DFT results

## Cl at the Σ9 symmetric tilt grain boundary with [1-10] tilt axis and (221) habit plane in fcc Cu, on the most open Cu site of the GB, 1 solute/0.77 nm²
r2SCAN meta-GGA results
remark: this method missed its lab check
E_seg relative to a substitutional site in bulk Cu (negative if bound): -0.72 eV